Simulation summary

TASK run on N on Si's site near the interface of nitrided SiO2 on Si(001), 4.2 Å deep in Si, measured from interface 1 (remark: one site in one model; the same calculation in HSE06 missed its lab check) finished: trap energy ET − EV for the 0/-1 transition, referenced to the Si valence band = 0.80 eV